HSE06 ΔSCF on r2SCAN geometries predicts that an In atom (with a share of the trapped electrons; neighbours O at 2.11, 2.17, 2.28, 2.40 and 2.44 Å; nearest metal Zn at 2.81 Å; 2.78 Å from the defect) at interstitial H (charge -1; as a hydroxyl; nearest metals Ga at 2.3 Å, Zn at 2.5 Å, In at 2.7 Å, In at 2.8 Å and Zn at 2.8 Å) in amorphous In-Ga-Zn oxide (In:Ga:Zn = 2:1:1) (remark: not checked against measurements; a learned potential made the glass; it may ionize in a larger cell; metals trap two of the electrons, and in HSE06 such forms are almost never as stable as charge +1; includes a lasting rearrangement of the glass; without the cell's charged background, about 0.2 eV higher per unit of positive charge) has an In 3d binding energy relative to the average for indium in the defect-free film of -0.08 eV.

r2SCAN ΔSCF predicts that Al on In's site in bixbyite In2O3 (Ia-3) (charge 0, on the In site with 6 O at 2.18 Å, atom: In with 6 O at 2.17 to 2.20 Å, 5.1 Å from the defect) (remark: such values missed their lab check, which had only other elements) has an In 3d core-level shift relative to the same site in the perfect crystal of 0.04 eV, an In 3d binding energy minus its site-averaged value in the defect-free lattice of 0.00 eV, an initial-state In 3d binding-energy shift with respect to the corresponding site in the pristine crystal of 0.04 eV and a screening contribution to the In 3d binding-energy shift with respect to the corresponding site in the pristine crystal of 0.00 eV.

r2SCAN ΔSCF gives an In atom (with a share of the trapped electrons; neighbours O at 2.13, 2.26, 2.32, 2.33 and 2.60 Å; nearest metal In at 2.93 Å; 2.01 Å from the defect) at an O vacancy holding one H (charge -1; as H on metal; the missing O was bonded to 2 In, 1 Ga and 1 Zn; nearest metals In at 1.6 Å, In at 2.0 Å, Zn at 2.2 Å, Ga at 3.3 Å and Ga at 3.4 Å) in a-InGaZnO₄ (remark: not checked against measurements; a learned potential made the glass; metals trap two of the electrons, and in HSE06 such forms are almost never as stable as charge +1; without the cell's charged background, about 0.2 eV higher per unit of positive charge) an In 3d binding energy relative to the average for indium in the defect-free film of -0.58 eV.

HSE06 ΔSCF gives an In atom (bonded to 3 O at 2.06 to 2.19 Å and 1 N at 2.16 Å; bonded to the added N; 1.0 Å into the amorphous Al2O3 from the interface) at an O vacancy with added N (charge -1; 2.6 Å into the amorphous Al2O3 from the interface) in a stack of Al₂O₃ on InGaZnO₄ (both amorphous) (remark: atoms' shifts narrowly missed their lab check; one small model of the interface; includes a wider rearrangement of the stack; the band offset between the layers probably has the wrong sign) an In 3d core-electron binding energy shift (ΔCEBE), zeroed at the interior average of the amorphous InGaZnO₄ film without the defect of 0.33 eV.

LAK ΔSCF on r2SCAN geometries gives the nearest metal to an H on metal at interstitial H (charge -1) in a-InGaZnO (In:Ga:Zn = 4:2:3) (remark: not checked against measurements; a learned potential made the glass; without the cell's charged background, about 0.2 eV higher per unit of positive charge; some sites include a lasting rearrangement of the glass; most sites probably have a lower form) an In 3d BE shift vs. the defect-free film's In mean (average of 14 In sites) of -0.08 eV, an In 3d CLS (min. of 14 In sites, site BE minus average In BE in the defect-free film) of -0.44 eV, a XPS binding-energy shift of In 3d from the indium average in the defect-free film (highest value among 14 sites where the probed atom is In) of 0.24 eV, a site-averaged indium 3d core-electron binding energy shift (ΔCEBE) for the 6 sites bonded to 4 oxygen and 1 hydrogen atoms, relative to the indium mean in the defect-free film of -0.09 eV, a site-averaged indium 3d core-electron binding energy shift (ΔCEBE) for the 8 sites bonded to 5 oxygen and 1 hydrogen atoms, relative to the indium mean in the defect-free film of -0.08 eV and a Zn 2p BE shift vs. the defect-free film's Zn mean (average of 7 Zn sites) of -0.04 eV.

r2SCAN ΔSCF gives an In atom (with a share of the trapped electrons; neighbours O at 2.08, 2.28, 2.32 and 2.46 Å; nearest metal Zn at 2.61 Å; 3.8 Å from the defect) at interstitial H (charge -1; as a hydroxyl; nearest metals Zn at 2.4 Å, In at 2.7 Å, In at 2.8 Å, Ga at 2.9 Å and In at 3.1 Å) in a-InGaZnO (In:Ga:Zn = 2:2:1) (remark: not checked against measurements; a learned potential made the glass; metals trap two of the electrons, and in HSE06 such forms are almost never as stable as charge +1; without the cell's charged background, about 0.2 eV higher per unit of positive charge) an In 3d binding energy relative to the average for indium in the defect-free film of -0.49 eV.

LAK ΔSCF on r2SCAN geometries gives an In atom (neighbours O at 2.05, 2.14, 2.15, 2.16, 2.29 and 2.48 Å; nearest metal Zn at 2.98 Å) in a-InGaZnO (In:Ga:Zn = 1:1:2) (pristine structure from quench run 5) (remark: not checked against measurements; a learned potential made the glass) an In 3d binding energy relative to the average for indium in the defect-free film of -0.14 eV.

HSE06 ΔSCF on r2SCAN geometries predicts that the metal atom (of those within 4 Å) whose 1s level changes most at an O vacancy (charge +2) in amorphous In-Ga-Zn oxide (In:Ga:Zn = 1:1:4) (remark: not checked against measurements; a learned potential made the glass; without the cell's charged background, about 0.2 eV higher per unit of positive charge; some sites include a lasting rearrangement of the glass) has an In 3d BE shift vs. the defect-free film's In mean (average of 4 In sites) of 0.40 eV, an In 3d CLS (min. of 4 In sites, site BE minus average In BE in the defect-free film) of 0.27 eV, a XPS binding-energy shift of In 3d from the indium average in the defect-free film (highest value among 4 sites where the probed atom is In) of 0.55 eV, a Zn 2p BE shift vs. the defect-free film's Zn mean (average of 11 Zn sites) of 0.75 eV, a Zn 2p CLS (min. of 11 Zn sites, site BE minus average Zn BE in the defect-free film) of -0.16 eV and a XPS binding-energy shift of Zn 2p from the zinc average in the defect-free film (highest value among 11 sites where the probed atom is Zn) of 1.20 eV.

LAK ΔSCF on r2SCAN geometries predicts that an In atom (neighbours O at 2.00, 2.11, 2.13, 2.22 and 2.46 Å; nearest metal Ga at 2.89 Å; 2.68 Å from the defect) at an O vacancy (charge +2; the missing O was bonded to 2 In and 1 Zn; nearest metals Zn at 2.2 Å, In at 2.3 Å, In at 2.7 Å, Zn at 3.2 Å and In at 3.3 Å) in amorphous In-Ga-Zn oxide (In:Ga:Zn = 5:1:3) (remark: not checked against measurements; a learned potential made the glass; without the cell's charged background, about 0.2 eV higher per unit of positive charge) has an In 3d binding energy relative to the average for indium in the defect-free film of 1.07 eV.

LAK ΔSCF on r2SCAN geometries gives an In atom (with a share of the trapped electrons; neighbours O at 2.12, 2.31, 2.34, 2.37 and 2.48 Å; nearest metal In at 2.98 Å; 1.89 Å from the defect) at an O vacancy (charge 0; the missing O was bonded to 3 In; nearest metals In at 1.7 Å, In at 1.9 Å, In at 2.6 Å, Ga at 3.4 Å and Ga at 3.5 Å) in amorphous indium gallium oxide with an atomic In:Ga ratio of 1:1 (remark: not checked against measurements; a learned potential made the glass) an In 3d binding energy relative to the average for indium in the defect-free film of -0.10 eV.

r2SCAN ΔSCF predicts that an In atom (with a share of the trapped electrons; neighbours O at 2.12, 2.17, 2.20 and 2.25 Å; nearest metal In at 2.87 Å; 2.12 Å from the defect) at an O vacancy holding one H (charge -1; as H on metal; the missing O was bonded to 3 In; nearest metals In at 2.1 Å, In at 2.1 Å, In at 2.2 Å, Ga at 3.3 Å and In at 3.3 Å) in a-InGaZnO (In:Ga:Zn = 2:1:2) (remark: not checked against measurements; a learned potential made the glass; metals trap two of the electrons, and in HSE06 such forms are almost never as stable as charge +1; without the cell's charged background, about 0.2 eV higher per unit of positive charge) has an In 3d binding energy relative to the average for indium in the defect-free film of -0.20 eV.

HSE06 ΔSCF on r2SCAN geometries predicts that an In atom (with a share of the trapped electrons; neighbours O at 2.07, 2.14, 2.16 and 2.21 Å; nearest metal Ga at 2.68 Å; 2.1 Å from the defect) at an O vacancy holding one H (charge -1; as H on metal; the missing O was bonded to 1 In and 2 Ga; nearest metals Ga at 1.8 Å, Ga at 1.8 Å, In at 2.1 Å, Ga at 3.6 Å and Ga at 3.6 Å) in a-InGaZnO (In:Ga:Zn = 2:3:1) (remark: not checked against measurements; a learned potential made the glass; it may ionize in a larger cell; metals trap two of the electrons, and in HSE06 such forms are almost never as stable as charge +1; without the cell's charged background, about 0.2 eV higher per unit of positive charge) has an In 3d binding energy relative to the average for indium in the defect-free film of -0.62 eV.

r2SCAN ΔSCF predicts that a metal with a share of the trapped electrons at an O vacancy (charge 0) in amorphous indium gallium oxide with an atomic In:Ga ratio of 3:1 (remark: not checked against measurements; a learned potential made the glass; some sites may ionize in a larger cell; some sites aren't minima in HSE06; some sites include a lasting rearrangement of the glass) has an In 3d BE shift vs. the defect-free film's In mean (average of the 5 sites with 5 O as bonded neighbors) of -0.29 eV.

PBEsol ΔSCF on r2SCAN geometries gives the V_Ga–V_As complex in CuAu-type In₀.₅Ga₀.₅As (In and Ga in alternate (001) planes (the real alloy is mostly random), charge -2, atom: In with 3 As at 2.69 to 2.76 Å and 1 In at 3.02 Å, 2.1 Å from the defect) (remark: such values missed their lab check, which had only other elements; one k-point can split like atoms by about 0.3 eV) a change in indium 3d binding energy from its perfect-crystal value of -0.40 eV.

r2SCAN ΔSCF predicts that an In atom (neighbours O at 2.12, 2.15, 2.15 and 2.26 Å; H at 1.79 Å; nearest metal Ga at 3.08 Å; 1.79 Å from the defect) at an O vacancy holding one H (charge +1; as H on metal; the missing O was bonded to 4 In; nearest metals In at 2.0 Å, In at 2.3 Å, In at 2.6 Å, In at 2.6 Å and In at 3.5 Å) in amorphous In-Ga-Zn oxide (In:Ga:Zn = 4:1:1) (remark: not checked against measurements; a learned potential made the glass; without the cell's charged background, about 0.2 eV higher per unit of positive charge) has an In 3d binding energy relative to the average for indium in the defect-free film of 0.09 eV.

r2SCAN ΔSCF gives the nearest metal to an H on metal at an O vacancy holding one H (charge +1) in a-InGaZnO (In:Ga:Zn = 3:2:1) (remark: not checked against measurements; a learned potential made the glass; without the cell's charged background, about 0.2 eV higher per unit of positive charge; some sites include a lasting rearrangement of the glass) an In 3d BE shift vs. the defect-free film's In mean (average of 5 In sites) of 0.19 eV, an In 3d CLS (min. of 5 In sites, site BE minus average In BE in the defect-free film) of -0.02 eV and a XPS binding-energy shift of In 3d from the indium average in the defect-free film (highest value among 5 sites where the probed atom is In) of 0.81 eV.

HSE06 ΔSCF on r2SCAN geometries predicts that an In atom (neighbours O at 2.03, 2.09, 2.10, 2.16 and 2.37 Å; nearest metal In at 3.09 Å; 2.66 Å from the defect) at interstitial H (charge +1; as a hydroxyl; nearest metals In at 2.6 Å, In at 2.6 Å, In at 2.7 Å, In at 2.8 Å and Zn at 3.5 Å) in a-InGaZnO (In:Ga:Zn = 5:1:6) (remark: not checked against measurements; a learned potential made the glass; includes a lasting rearrangement of the glass; without the cell's charged background, about 0.2 eV higher per unit of positive charge) has an In 3d binding energy relative to the average for indium in the defect-free film of 0.29 eV.

LAK ΔSCF on r2SCAN geometries gives an In atom (neighbours O at 2.11, 2.17, 2.23, 2.26, 2.38 and 2.61 Å; H at 1.86 Å; nearest metal Ga at 3.00 Å; 1.86 Å from the defect) at an O vacancy holding one H (charge -1; as H on metal; the missing O was bonded to 2 In and 1 Ga; nearest metals In at 1.4 Å, In at 1.9 Å, Ga at 2.2 Å, In at 3.4 Å and In at 3.4 Å) in amorphous indium gallium oxide with an atomic In:Ga ratio of 2:1 (remark: not checked against measurements; a learned potential made the glass; metals trap two of the electrons, and in HSE06 such forms are almost never as stable as charge +1; without the cell's charged background, about 0.2 eV higher per unit of positive charge) an In 3d binding energy relative to the average for indium in the defect-free film of -0.42 eV.

LAK ΔSCF on r2SCAN geometries gives an In atom (neighbours O at 2.00, 2.06, 2.10, 2.18 and 2.33 Å; nearest metal In at 3.24 Å; 2.87 Å from the defect) at interstitial H (charge +1; as a hydroxyl; nearest metals In at 2.5 Å, In at 2.6 Å, In at 2.7 Å, In at 2.9 Å and In at 3.0 Å) in amorphous indium zinc oxide with an atomic In:Zn ratio of 5:1 (remark: not checked against measurements; a learned potential made the glass; without the cell's charged background, about 0.2 eV higher per unit of positive charge) an In 3d binding energy relative to the average for indium in the defect-free film of 0.16 eV.

r2SCAN ΔSCF predicts that an In atom (with a share of the trapped electrons; neighbours O at 2.12, 2.15, 2.20 and 2.33 Å; nearest metal In at 2.95 Å; 5.94 Å from the defect) at interstitial H (charge -1; as a hydroxyl; nearest metals Zn at 2.2 Å, Zn at 2.4 Å, In at 2.6 Å, In at 2.6 Å and In at 2.7 Å) in amorphous indium zinc oxide with an atomic In:Zn ratio of 1:1 (remark: not checked against measurements; a learned potential made the glass; metals trap two of the electrons, and in HSE06 such forms are almost never as stable as charge +1; includes a lasting rearrangement of the glass; without the cell's charged background, about 0.2 eV higher per unit of positive charge) has an In 3d binding energy relative to the average for indium in the defect-free film of -0.03 eV.

HSE06 ΔSCF gives an In atom (bonded to 6 O at 2.11 to 2.28 Å; 3.4 Å into the amorphous InGaZn4O7 from the interface) in a stack of Al₂O₃ on InGaZn₄O₇ (both amorphous) (remark: atoms' shifts narrowly missed their lab check; one small model of the interface) an In 3d binding energy shift relative to the average inside the amorphous InGaZn₄O₇ of -0.74 eV.

HSE06 ΔSCF on r2SCAN geometries predicts that an In atom (neighbours O at 2.07, 2.08, 2.28 and 2.40 Å; H at 1.81 Å; nearest metal Ga at 3.05 Å; 1.81 Å from the defect) at an O vacancy holding one H (charge +1; as H on metal; the missing O was bonded to 3 In and 1 Ga; nearest metals In at 1.9 Å, In at 2.5 Å, In at 2.6 Å, Ga at 2.7 Å and Zn at 3.0 Å) in a-InGaZnO (In:Ga:Zn = 1:2:1) (remark: not checked against measurements; a learned potential made the glass; includes a lasting rearrangement of the glass; without the cell's charged background, about 0.2 eV higher per unit of positive charge) has an In 3d binding energy relative to the average for indium in the defect-free film of 0.22 eV.

PBEsol ΔSCF on HSE06 geometries gives an In atom (bonded to 5 O at 2.04 to 2.26 Å; 1.4 Å into the amorphous InGaZnO4 from the interface) in a stack of amorphous HfO2 on amorphous InGaZnO4 (remark: atoms' shifts narrowly missed their lab check; one small model of the interface) an In 3d binding energy shift relative to the average inside the amorphous InGaZnO₄ of -0.20 eV, a ΔE_B(In 3d, initial state) relative to the amorphous InGaZnO₄ interior mean of -0.26 eV and a final-state (relaxation) component of the In 3d chemical shift referenced to the mean peak position inside the amorphous InGaZnO₄ of 0.06 eV.

r2SCAN ΔSCF predicts that an In atom (with a share of the trapped electrons; neighbours O at 2.14, 2.16, 2.21 and 2.36 Å; nearest metal In at 2.69 Å; 2.25 Å from the defect) at an O vacancy holding one H (charge -1; as H on metal; the missing O was bonded to 3 In; nearest metals In at 2.1 Å, In at 2.2 Å, In at 2.3 Å, In at 2.6 Å and In at 3.6 Å) in a-InGaZnO (In:Ga:Zn = 10:1:1) (remark: not checked against measurements; a learned potential made the glass; it may ionize in a larger cell; metals trap two of the electrons, and in HSE06 such forms are almost never as stable as charge +1; without the cell's charged background, about 0.2 eV higher per unit of positive charge) has an In 3d binding energy relative to the average for indium in the defect-free film of -0.38 eV.

r2SCAN ΔSCF predicts that an In atom (with a share of the trapped electrons; neighbours O at 2.11, 2.22, 2.23 and 2.41 Å; nearest metal In at 2.84 Å; 5.45 Å from the defect) at interstitial H (charge -1; as a hydroxyl; nearest metals Ga at 2.4 Å, In at 2.6 Å, Zn at 2.7 Å, In at 2.7 Å and In at 2.9 Å) in amorphous In-Ga-Zn oxide (In:Ga:Zn = 3:1:2) (remark: not checked against measurements; a learned potential made the glass; metals trap two of the electrons, and in HSE06 such forms are almost never as stable as charge +1; includes a lasting rearrangement of the glass; without the cell's charged background, about 0.2 eV higher per unit of positive charge) has an In 3d binding energy relative to the average for indium in the defect-free film of -0.06 eV.

HSE06 ΔSCF on r2SCAN geometries gives an In atom (with a share of the trapped electrons; neighbours O at 2.10, 2.17, 2.20, 2.22 and 2.28 Å; nearest metal In at 2.94 Å; 3.91 Å from the defect) at interstitial H (charge -1; as a hydroxyl; nearest metals In at 2.6 Å, Zn at 2.7 Å, In at 2.7 Å, In at 2.7 Å and Zn at 2.8 Å) in amorphous indium zinc oxide with an atomic In:Zn ratio of 2:1 (remark: not checked against measurements; a learned potential made the glass; it may ionize in a larger cell; metals trap two of the electrons, and in HSE06 such forms are almost never as stable as charge +1; without the cell's charged background, about 0.2 eV higher per unit of positive charge) an In 3d binding energy relative to the average for indium in the defect-free film of -0.57 eV.